DFT results

According to r2SCAN on HSE06 geometries, a N-on-O substitution next to a N-on-O substitution (N_O–N_O) in monoclinic ZrO2 (charge +2, spin 1, on the O site with 3 Zr at a mean 2.09 Å and the O site with 3 Zr at a mean 2.09 Å, about C1 symmetry, nucleus: Zr with 6 O at 2.08 to 2.26 Å and 1 N at 2.29 Å, 3.04 Å from the atom with the most spin) (remark: the ground state is unsure; the isotropic part is numerically unsure by about 3 MHz; the isotropic part lacks core polarization; in a test radical the isotropic part was over 25% off the all-electron value) has an isotropic ⁹¹Zr hyperfine coupling a of -20.2 MHz.
According to DD-PBE0 on HSE06 geometries, a P-on-Si substitution next to a Zr vacancy (P_Si–V_Zr) in zircon (ZrSiO4) (charge 0, spin 1/2, about C1 symmetry, nucleus: Zr with 8 O at 1.97 to 2.38 Å, 2.38 Å from the atom with the most spin) (remark: this charge is never the stable one; the isotropic part is numerically unsure by about 3 MHz; the isotropic part lacks core polarization) has an isotropic ⁹¹Zr hyperfine coupling a of 7.34 MHz.
According to DFT-HSE06, a C-on-Al substitution next to a Zr-on-Al substitution (C_Al–Zr_Al) in alpha-Al2O3 [#167] (charge -1, spin 1/2, about C1 symmetry, nucleus: Zr with 7 O at 1.91 to 2.82 Å and 1 C at 2.24 Å, part of the defect, 2.24 Å from the atom with the most spin) (remark: this charge is never the stable one; the isotropic part is numerically unsure by about 3 MHz; the isotropic part lacks core polarization) has an isotropic ⁹¹Zr hyperfine coupling a of -19.7 MHz.
According to PBEsol on HSE06 geometries, an In-on-Hf substitution next to a Zr-on-Hf substitution (In_Hf–Zr_Hf) in m-HfO2 (charge +1, spin 1, about C1 symmetry, nucleus: Zr with 7 O at 2.04 to 2.22 Å, part of the defect, 2.15 Å from the atom with the most spin) (remark: the isotropic part is numerically unsure by about 3 MHz; the isotropic part lacks core polarization) has an isotropic ⁹¹Zr hyperfine coupling a of 3.77 MHz.
According to r2SCAN on HSE06 geometries, a Zn-on-Hf substitution (Zn_Hf) in HfZrO4 [#7] (polar orthorhombic phase, Hf and Zr in alternate (001) planes, charge -1, spin 1/2, about C1 symmetry, nucleus: Zr with 7 O at 2.01 to 2.28 Å, 2.28 Å from the atom with the most spin) (remark: this charge is never the stable one; the isotropic part is numerically unsure by about 3 MHz; the isotropic part lacks core polarization; in a test radical the isotropic part was over 25% off the all-electron value) has an isotropic ⁹¹Zr hyperfine coupling a of 8.08 MHz.
According to PBEsol on HSE06 geometries, a C-on-Si substitution next to a Zr-on-Si substitution (C_Si–Zr_Si) in α-quartz SiO2 (charge +1, spin 1/2, about C1 symmetry, nucleus: Zr with 4 O at 1.90 to 2.07 Å, part of the defect, 2.98 Å from the atom with the most spin) (remark: the isotropic part is numerically unsure by about 3 MHz; the isotropic part lacks core polarization) has an isotropic ⁹¹Zr hyperfine coupling a of 0.95 MHz.
At the r2SCAN on HSE06 geometries level, a Zr-on-In substitution next to interstitial O (Zr_In–O_i) in c-In2O3 (charge 0, spin 1/2, on the In site with 6 O at a mean 2.19 Å, about C1 symmetry, nucleus: Zr with 7 O at 2.01 to 2.23 Å, part of the defect, 2.01 Å from the atom with the most spin) (remark: this charge is never the stable one; the isotropic part is numerically unsure by about 3 MHz; the isotropic part lacks core polarization; in a test radical the isotropic part was over 25% off the all-electron value) shows an isotropic ⁹¹Zr hyperfine coupling a of 11.8 MHz.
According to r2SCAN on HSE06 geometries, a Ge-on-Al substitution next to a Zr-on-Al substitution (Ge_Al–Zr_Al) in AlN (charge -1, spin 1/2, about Cs symmetry, nucleus: Zr with 4 N at 2.01 to 2.28 Å and 1 Ge at 2.60 Å, part of the defect and with the most spin) (remark: hardly checked against measurements for such a metal; much of the isotropic part may be the PAW potential's error; the isotropic part is numerically unsure by about 3 MHz; the orbital term is left out, and may be large; the isotropic part lacks core polarization; in a test radical the isotropic part was over 25% off the all-electron value) has an isotropic ⁹¹Zr hyperfine coupling a of 33.7 MHz.
At the r2SCAN on HSE06 geometries level, a Zr-on-Ga substitution next to interstitial O (Zr_Ga–O_i) in monoclinic Ga2O3 (charge 0, spin 1/2, on the Ga site with 6 O at a mean 2.00 Å, about C1 symmetry, nucleus: Zr with 7 O at 2.05 to 2.24 Å, part of the defect, 2.08 Å from the atom with the most spin) (remark: this charge is never the stable one; the isotropic part is numerically unsure by about 3 MHz; the isotropic part lacks core polarization; in a test radical the isotropic part was over 25% off the all-electron value) shows an isotropic ⁹¹Zr hyperfine coupling a of 14.8 MHz.